DFT results

WMoSe4 (Pmma)
functional: optB88-vdW
volume per atom: 21.6 Å^3/atom

Cd2Ca (P63/mmc, no. 194)
functional: PET-OMat-S (machine-learned potential)
volume per atom: 25.8 Å^3/atom

TiHfO4 (I41md, no. 109)
functional: TPSS
volume per atom: 11.6 Å^3/atom

CrCTe (Pmn21), -1% biaxial strain in the (010) plane
functional: MACE-MPA-0 (machine-learned potential)
remark: doubtful: it relaxed to a cell whose proportions differ from the given one's by over 8%
volume per atom: 15.1 Å^3/atom